DFT results

amorphous niobium titanium oxide (Nb0.53Ti0.47O2.265) was studied in r2SCAN with HSE06's shift (remark: a learned potential made the glass), where its calculated Tauc gap equals 4.17 eV and its refractive index at 633 nm equals 2.280.

amorphous silicon boron magnesium oxide (Si0.65B0.2Mg0.15O1.75) was studied in r2SCAN with HSE06's shift (remark: a learned potential made the glass), where its calculated Tauc gap equals 7.09 eV and its refractive index at 633 nm equals 1.488.

amorphous HfZrON (27.8 at.% Hf, 7.9 at.% Zr, 50.2 at.% O and 14.1 at.% N) was studied in r2SCAN with HSE06's shift (remark: a learned potential made the glass), where its calculated Tauc gap equals 3.81 eV and its refractive index at 633 nm equals 2.314.

amorphous Si-S-Te (40 at.% S and 14 at.% Te, balance Si) was studied in r2SCAN with HSE06's shift (remark: a learned potential made the glass; this method failed a lab check: Tauc gap, between like materials), where its calculated Tauc gap equals 2.11 eV.

amorphous Se-Si-Ge (34 at.% Si and 26 at.% Ge, balance Se) was studied in r2SCAN with HSE06's shift (remark: a learned potential made the glass; this method failed a lab check: Tauc gap, between like materials), where its calculated Tauc gap equals 1.14 eV.

Within r2SCAN with HSE06's shift, amorphous Sb47Ge15Te38 (remark: a learned potential made the glass; this method failed a lab check: Tauc gap, between like materials) is found to have a calculated Tauc gap of 0.390 eV.

amorphous Ge-Se-Te-Sn (30 at.% Se, 29 at.% Te and 11 at.% Sn, balance Ge) was studied in r2SCAN with HSE06's shift (remark: a learned potential made the glass; this method failed a lab check: Tauc gap, between like materials), where its calculated Tauc gap equals 0.566 eV.

Within r2SCAN with HSE06's shift, amorphous Hf45Ba29Al26 oxide (remark: a learned potential made the glass) is found to have a calculated Tauc gap of 5.60 eV and a refractive index at 633 nm of 1.876.

Within r2SCAN with HSE06's shift, amorphous SiBaMgON (25.6 at.% Si, 12.1 at.% Ba, 5.6 at.% Mg, 32.3 at.% O and 24.4 at.% N) (remark: a learned potential made the glass) is found to have a calculated Tauc gap of 4.23 eV and a refractive index at 633 nm of 1.828.

amorphous Hf63Zr27Y10 oxide was studied in r2SCAN with HSE06's shift (remark: a learned potential made the glass), where its calculated Tauc gap equals 5.32 eV and its refractive index at 633 nm equals 2.104.

amorphous Lu50Ta50 oxide was studied in r2SCAN with HSE06's shift (remark: a learned potential made the glass), where its calculated Tauc gap equals 5.02 eV and its refractive index at 633 nm equals 2.038.

amorphous silicon tantalum titanium zirconium oxide (Si0.36Ta0.34Ti0.2Zr0.1O2.17) was studied in r2SCAN with HSE06's shift (remark: a learned potential made the glass), where its calculated Tauc gap equals 4.43 eV and its refractive index at 633 nm equals 1.912.

amorphous silicon aluminum zinc oxide (Si0.55Al0.25Zn0.2O1.675) was studied in r2SCAN with HSE06's shift (remark: a learned potential made the glass), where its calculated Tauc gap equals 5.46 eV and its refractive index at 633 nm equals 1.567.

amorphous hafnium titanium tantalum oxide (Hf0.86Ti0.09Ta0.05O2.025) was studied in r2SCAN with HSE06's shift (remark: a learned potential made the glass), where its calculated Tauc gap equals 4.52 eV and its refractive index at 633 nm equals 2.130.

amorphous As-Se-Ge (31 at.% Se and 23 at.% Ge, balance As) was studied in r2SCAN with HSE06's shift (remark: a learned potential made the glass; this method failed a lab check: Tauc gap, between like materials), where its calculated Tauc gap equals 0.886 eV.

Within r2SCAN with HSE06's shift, amorphous hafnium lanthanum aluminum oxide (Hf0.48La0.28Al0.24O1.74) (remark: a learned potential made the glass) is found to have a calculated Tauc gap of 5.59 eV and a refractive index at 633 nm of 1.997.

Within r2SCAN with HSE06's shift, amorphous Si oxynitride with 33% N (remark: a learned potential made the glass) is found to have a calculated Tauc gap of 5.16 eV and a refractive index at 633 nm of 1.636.

Within r2SCAN with HSE06's shift, amorphous Sb22Ge17S37Se24 (remark: a learned potential made the glass; this method failed a lab check: Tauc gap, between like materials) is found to have a calculated Tauc gap of 1.70 eV.

amorphous Se-Sb-Te-Ga (30 at.% Sb, 25 at.% Te and 12 at.% Ga, balance Se) was studied in r2SCAN with HSE06's shift (remark: a learned potential made the glass; this method failed a lab check: Tauc gap, between like materials), where its calculated Tauc gap equals 1.00 eV.

amorphous Sb51S49 was studied in r2SCAN with HSE06's shift (remark: a learned potential made the glass; this method failed a lab check: Tauc gap, between like materials), where its calculated Tauc gap equals 1.05 eV.

amorphous Ge-Se-As (36 at.% Se and 24 at.% As, balance Ge) was studied in r2SCAN with HSE06's shift (remark: a learned potential made the glass; this method failed a lab check: Tauc gap, between like materials), where its calculated Tauc gap equals 0.883 eV.

amorphous Si-Ge-Te (34 at.% Ge and 31 at.% Te, balance Si) was studied in r2SCAN with HSE06's shift (remark: a learned potential made the glass; this method failed a lab check: Tauc gap, between like materials), where its calculated Tauc gap equals 0.623 eV.

Within r2SCAN with HSE06's shift, amorphous hafnium yttrium aluminum oxide (Hf0.55Y0.36Al0.09O1.775) (remark: a learned potential made the glass) is found to have a calculated Tauc gap of 5.48 eV and a refractive index at 633 nm of 2.025.

Within r2SCAN with HSE06's shift, amorphous As22Te50S22Se6 (remark: a learned potential made the glass; this method failed a lab check: Tauc gap, between like materials) is found to have a calculated Tauc gap of 0.822 eV.

Within r2SCAN with HSE06's shift, amorphous ZrAlON (28.6 at.% Zr, 8.5 at.% Al, 48.4 at.% O and 14.5 at.% N) (remark: a learned potential made the glass) is found to have a calculated Tauc gap of 3.66 eV and a refractive index at 633 nm of 2.268.

Within r2SCAN with HSE06's shift, amorphous Hf62La25Zr13 oxynitride with 31% N (remark: a learned potential made the glass) is found to have a calculated Tauc gap of 3.53 eV and a refractive index at 633 nm of 2.316.

amorphous boron silicon oxide (B0.61Si0.39O1.695) was studied in r2SCAN with HSE06's shift (remark: a learned potential made the glass), where its calculated Tauc gap equals 8.10 eV and its refractive index at 633 nm equals 1.454.

Within r2SCAN with HSE06's shift, amorphous tantalum zirconium titanium oxide (Ta0.38Zr0.33Ti0.29O2.19) (remark: a learned potential made the glass) is found to have a calculated Tauc gap of 4.25 eV and a refractive index at 633 nm of 2.261.

Within r2SCAN with HSE06's shift, amorphous aluminum yttrium hafnium oxide (Al0.63Y0.24Hf0.13O1.565) (remark: a learned potential made the glass) is found to have a calculated Tauc gap of 5.85 eV and a refractive index at 633 nm of 1.825.

amorphous tin magnesium germanium oxide (Sn0.6Mg0.24Ge0.16O1.76) was studied in r2SCAN with HSE06's shift (remark: a learned potential made the glass), where its calculated Tauc gap equals 2.71 eV and its refractive index at 633 nm equals 1.960.

Within r2SCAN with HSE06's shift, amorphous Hf$_{0.62}$La$_{0.22}$Zr$_{0.16}$O$_{1.59}$N$_{0.2}$ (remark: a learned potential made the glass) is found to have a calculated Tauc gap of 4.17 eV and a refractive index at 633 nm of 2.188.

Within r2SCAN with HSE06's shift, amorphous HfSrON (22.1 at.% Hf, 22.1 at.% Sr, 34.6 at.% O and 21.2 at.% N) (remark: a learned potential made the glass) is found to have a calculated Tauc gap of 3.36 eV and a refractive index at 633 nm of 2.133.